hybrid DFT (HSE06) gives N on S's site in CuGa2AsS2 [I-4m2] (remark: further charges may be stable) a (0/-) charge transition level above the VBM of 0.49 eV and a (0/-) charge transition level below the CBM of 0.67 eV.
r²SCAN with HSE06 band edges gives Sn on As's site in FeSi4As4 [P1] (site 1a at 0.33 0.23 0.77) a (+/0) charge transition level above the VBM of 0.63 eV and a (+/0) charge transition level below the CBM of 1.12 eV.